Calculated properties

## cesium oxide CsO$_2$ [#12]
r2SCAN results
formation energy per atom: -0.96 eV/atom
experiment: CsO2 (I4/mmm): formation enthalpy = -286.2 kJ/mol, or -0.9888 eV/atom (single crystal, 298 K)

## Y$_2$O$_4$ [#12], (010)-oriented surface, slab: large
the study of adsorption in HSE06 (starting from r2SCAN's structures) results
OH adsorption energy (HSE06): 0.59 eV

## barium tin oxide Ba$_6$SnO$_2$ [#12], (001)-oriented surface
RPBE results
adsorption energy of atomic nitrogen at the GGA-RPBE level: -0.29 eV

## yttrium gallium selenide Y$_2$GaSe [#194], (10$\bar{1}$2)-oriented surface
r2SCAN+rVV10 results
surface energy σ: 0.84 J/m^2

## calcium magnesium nitride CaMg$_2$N$_2$ [#164]
r2SCAN+U, scaled to measurement results
remark: relaxed in a mixed state, so perhaps too high
r²SCAN+U emission energy E$_{em}$ of Mn²⁺: 1.96 eV

## Ag2CdSnTe3Se [Cm], (010) surface
r2SCAN results
remark: on (010), C next to Cd, H to Te
DFT-r2SCAN reaction barrier for CH$_4$ dissociation from the adsorbed molecular precursor: 2.12 eV
CH$_4$ dissociation barrier starting from the gas-phase molecule at the r2SCAN level: 1.976 eV
transition-state energy E$_{TS}$ for dissociative adsorption of CH$_4$ (r²SCAN): 1.98 eV

## intermetallic MgNb$_2$Al$_4$ [#139]
r2SCAN results
area-averaged γ of the equilibrium crystal shape (ECS): 1.58 J/m^2
largest {hkl} Wulff area fraction: 29 %
Wulff shape flatness: 1.13
elongation of the Wulff shape: 1
sphericity Ψ of the equilibrium particle shape: 0.96
5 nm particle formation energy: 0.053 eV/atom

## tungsten molybdenum nickel phosphide WMoNiP$_3$ [#12]
r2SCAN results
modulus of rigidity (G): 109 GPa
Young's modulus: 278 GPa

## intermetallic HoMgCd [#189]
r2SCAN results
remark: 4f moments left out
net spin moment: 0.00 μ_B/atom

## rubidium strontium bismuth oxide RbSr$_2$BiO$_5$ [#62]
r2SCAN results
atomic volume: 17.7 Å^3/atom

## zirconium indium nitride Zr$_2$InN [#194]
r2SCAN results
modulus of rigidity (G): 86 GPa
Young's modulus: 216 GPa

## intermetallic La$_{12}$MgNi$_6$ [#204]
r2SCAN results
formation energy per atom: -0.22 eV/atom

## intermetallic Co$_7$Al$_3$ [#12], (010)-oriented surface
r2SCAN results
work function φ: 4.84 eV

## Zr$_3$ON [#148], (0001)-oriented surface
RPBE results
adsorption energy of atomic oxygen at the GGA-RPBE level: -2.70 eV

## lead zirconium tin oxide Pb$_8$Zr$_7$SnO$_{24}$ [#221]
r2SCANh results
atomic volume: 14.2 Å^3/atom

## barium calcium titanium oxide Ba$_4$CaTi$_5$O$_{15}$ [#123]
r2SCAN results
surface oxygen vacancy formation energy: 4.26 eV